According to r2SCAN+rVV10, Li3Zn4GaAl2Si10S10 (C2/m) has a shear modulus of 34 GPa and a Young's modulus of 88 GPa.
At the r2SCAN+rVV10 level, arsenic dioxide (Pnma) shows a shear modulus of 23 GPa and a Young's modulus of 59 GPa.